DFT results

Calculations on a Zn-on-Bi antisite (Zn(Bi)) in Ba2ZnBi2 (No. 72) with r²SCAN+rVV10 with HSE06 band edges yield a no. of unpaired electrons for defect charge 0 of 1 and a no. of unpaired electrons for defect charge -1 of 0.00.

Calculations on a N-for-O substitution (N(O)) in Ag2Ti4O9 (No. 12) (Wyckoff 4i, x = 0.39, y = 0, z = 0.55, at equilibrium with the decomposition phases) with r²SCAN with HSE06 band edges (remark: further charges may be stable) yield a formation energy at the VBM for charge state -1 of 5.70 eV.

Calculations on a K-for-Ba substitution (K(Ba)) in BaHfSi3O9 (No. 188) with r²SCAN with HSE06 band edges (remark: further charges may be stable) yield a photoluminescence linewidth at 300 K for recombination of a conduction-band electron with the defect in charge state 0 of 0.82 eV.

With DFT-r2SCAN, we obtain for the (001) facet of Cd2GeSiP4 (No. 82) (top layer half a layer of P, then CdSi and, on the other side, top layer half a layer of P, then CdGe) an average surface energy of 0.96 J m⁻², an E − E_VBM of occupied surface states of 0.28 eV, an offset of the empty surface band minimum below the bulk CBM of 0.56 eV and a mean tensile surface stress averaged over in-plane directions of 1.4 N/m.

With DFT-r2SCAN, we obtain for the (10-10) facet of δ-Pd2Al3 (No. 164) (top layer Al, then PdAl) a workfunction of 4.04 eV.

With DFT-r2SCAN, we obtain for the (114) surface of Pt4Zn3Al (I4/mmm) (ending in Pt4Zn3Al over Pt4Zn3Al) a direction-averaged surface stress (tensile positive) of 3.7 N/m.

Calculations on Cu5Sc5O13 (P1) with DFT-r2SCAN yield a net magnetic moment μ of 0.00 Bohr magnetons per atom.

Calculations on a S vacancy defect (Vac(S)) in 2H-MoS2 with DFT-HSE06 (remark: shallow levels aren't counted) yield a q_max (most positive stable charge) of 0 e and a most negative stable charge state of -2 e.

With DFT-r2SCAN, we obtain for a neutral Sc vacancy in Sc5Si3 (P63/mcm) (site 4d at 1/3 2/3 0, Sc-rich) a formation energy of 2.70 eV.

With DFT-r2SCAN, we obtain for the Ge–C complex (Ge(Ga)–C(N)) in GaN a (+/0) donor level above the valence band of -0.13 eV.

Calculations on the Zn–Li complex (Zn(Ga)–Li(Ga)) in beta-Ga2O3 (No. 12) with DFT-r2SCAN yield a binding energy for Li(Ga)⁺ + Zn(Ga)⁻ → (Li(Ga)-Zn(Ga))⁰ (positive = bound) of 0.67 eV, a binding energy for Li(Ga)⁰ + Zn(Ga)⁻ → (Li(Ga)-Zn(Ga))⁻ (positive = bound) of 0.35 eV, a binding energy for Li(Ga)⁻ + Zn(Ga)⁻ → (Li(Ga)-Zn(Ga))²⁻ (positive = bound) of -0.09 eV and a binding energy for Li(Ga)²⁻ + Zn(Ga)⁻ → (Li(Ga)-Zn(Ga))³⁻ (positive = bound) of -0.79 eV.

With DFT-r2SCAN, we obtain for the (101) facet of Sc4Mg3Ni (No. 123) (top layer Sc, then Sc and, on the other side, top layer Mg, then Ni) an average surface energy of 1.40 J m⁻² and a mean tensile surface stress averaged over in-plane directions of 1.0 N/m.

With DFT-HSE06, we obtain for an O vacancy defect (Vac(O)) in CsNa8B21O36 (No. 82) (at (x, y, z) = (0.1, 0.79, 0.96), Wyckoff 8g) (remark: further charges may be stable) a (2+/0) transition level above the valence band of 3.84 eV and a (2+/0) transition level below the conduction band of 2.71 eV.

Calculations on the (121) facet of Ba2SrSnO (No. 74) (top layer BaSr, then Ba2Sn2O2) with r²SCAN+rVV10 yield a direction-averaged surface stress (tensile positive) of 0.7 N/m.

With DFT-r2SCAN, we obtain for a neutral Ag vacancy defect (Vac(Ag)) in Ba2YAg5S6 (No. 12) (2a position, fractional coordinates 0, 0, 0, silver-rich environment) a formation energy of 0.66 eV.

With DFT-r2SCAN, we obtain for the (11-20) facet of Ca4IrO6 (No. 167) (top layer Ca2O2, then Ca) a workfunction of 2.97 eV.

Calculations on a Mg-for-Ga substitution (Mg(Ga)) in Cu2GaAlTe4 (No. 82) with DFT-HSE06 yield a (0/-) acceptor level above the valence band of 0.04 eV and a (0/-) acceptor level below the conduction band of 1.55 eV.

Calculations on the (001) surface of BaPd2SnBi (P21/m) (ending in half a plane of Bi over Pd) with r²SCAN+rVV10 yield a workfunction of 4.36 eV.

With DFT-r2SCAN, we obtain for the (10-10) surface of K2IrF6 (P-3m1) (ending in KF over 2 F) an outward shift δz of outer F atoms with respect to mid-slab of -0.03 Å and an outward shift δz of outer K atoms with respect to mid-slab of -0.26 Å.

Calculations on the (010) facet of TiFeSi (No. 38) (top layer Ti, then Si) with DFT-r2SCAN yield a workfunction of 3.91 eV.

Calculations on the (10-11) facet of Ca4NiO6 (No. 167) (top layer Ca, then O, from the bulk band edges) with r²SCAN+U yield an IP of 5.12 eV.

Calculations on the (20-1) facet of CoFe2Se4 (No. 12) (top layer Se, then Se and Fe) with DFT-r2SCAN yield an outward shift δz of outer Se atoms with respect to mid-slab of 0.00 Å.

Calculations on the (100) facet of CaNiP2O7 (No. 2) (top layer O, then O, from the bulk band edges) with DFT-HSE06 yield an IP of 9.18 eV.

With DFT-r2SCAN, we obtain for the H–vacancy complex (H(i)–Vac(O)) in cubic Sc2O3 (No. 206) a binding energy for Vac(O)²⁺ + H(i)⁺ → (Vac(O)-H(i))³⁺ (positive = bound) of -0.34 eV and a binding energy for Vac(O)⁰ + H(i)⁻ → (Vac(O)-H(i))⁻ (positive = bound) of 0.30 eV.

With r²SCAN with HSE06 band edges, we obtain for O vacancy in Ba3W2O9 (R-3m) (site 18h at 0.16 0.84 0.56) (remark: further charges may be stable; By its imaginary polar vibration the perfect crystal would distort at 0 K, and these numbers are for the undistorted form) a (2+/+) double donor level above the valence band of 3.46 eV and a (2+/+) double donor level below the conduction band of 0.67 eV.

With r²SCAN+rVV10, we obtain for the (10-11) surface of CaAl2Si2-type BaMg2As2 (P-3m1) (ending in Mg over As) a direction-averaged surface stress (tensile positive) of 0.4 N/m.

With r²SCAN with HSE06 band edges, we obtain for N in an interstitial position (N(i)) in B-Ta2O5 (at the chemical potential limit most favorable to the defect) a formation energy at the VBM for charge state +3 of -1.35 eV, a formation energy at the VBM for charge state +2 of 1.09 eV, a formation energy at the VBM for charge state 0 of 5.32 eV, a formation energy at the VBM for charge state -1 of 8.24 eV and a formation energy at the VBM for charge state -3 of 15.40 eV.

With DFT-r2SCAN, we obtain for the (001) facet of stannite Cu2CoSnS4 (top layer half a layer of Cu, then 2 S) an on-site magnetic moment μ of the outermost Co atoms of 2.28 μB.

With r²SCAN with HSE06 band edges, we obtain for O vacancy in BaSrTi2O6 (I4mm) (site 4b at 0 0.5 0.01) (remark: further charges may be stable; By its imaginary polar vibration the perfect crystal would distort at 0 K, and these numbers are for the undistorted form) a (2+/+) double donor level above the valence band of 3.33 eV, a (2+/+) double donor level below the conduction band of 0.00 eV, a (+/0) donor level above the valence band of 3.34 eV and a (+/0) donor level below the conduction band of 0.00 eV.

Calculations on the (0001) surface of Th7Ir3 (P63mc) (ending in 4 Th over 3 Th) with DFT-r2SCAN yield a workfunction of 3.04 eV.

Calculations on a F-for-Se substitution (F(Se)) in MgHgSe2 (No. 156) (1b position, (x, y, z) = (1/3, 2/3, 0.11), growth chemical potentials giving the defect its lowest E_form) with r²SCAN+rVV10 with HSE06 band edges (remark: further charges may be stable) yield a formation energy for EF in the middle of the band gap of 1.37 eV.

With r²SCAN with HSE06 band edges, we obtain for a Se vacancy defect (Vac(Se)) in Cu2ZnSnSe3S (No. 1) (Wyckoff site 1a, (x, y, z) = (0.91, 0.85, 0.25), atomic chemical potentials minimizing the defect formation energy) (remark: further charges may be stable) a formation energy for EF in the middle of the band gap of 1.26 eV.